First-principles data

According to r²SCAN, CaAl2O4 (P21/m) has a frequency of the most intense Raman mode of 450 cm⁻¹, a percentage contribution of the strongest mode to the total integrated Raman intensity of 16, a Raman scattering efficiency of the most intense mode of 8.9 ×10⁻⁹ per cm per sr, a Raman scattering efficiency integrated over the whole spectrum of 56 ×10⁻⁹ per cm per sr and an average high-frequency dielectric constant ε_∞ of 3.08.